- ZnMn$_{12}$Al$_{7}$Si$_{11}$O$_{44}$(AsO$_{4}$) (space group P1), element: Mn: PBEsol+U+V average linear-response Hubbard U 5.81 eV, mean extended Hubbard parameter V for metal–ligand pairs (linear response) 0.50 eV, PBEsol+U+V d-orbital weight at the VBM 17 %
- actinium aluminum vanadium oxide Ac$_{2}$AlVO$_{6}$ (space group I4/mmm), element: V: PBEsol+U+V average linear-response Hubbard U 5.88 eV, mean extended Hubbard parameter V for metal–ligand pairs (linear response) 0.83 eV, PBEsol+U+V d-orbital weight at the VBM 46 %
- wolframite-type MnMoO4 (space group P2/c), element: Mn: PBEsol+U+V average linear-response Hubbard U 7.50 eV, mean extended Hubbard parameter V for metal–ligand pairs (linear response) 1.17 eV, PBEsol+U+V d-orbital weight at the VBM 23 %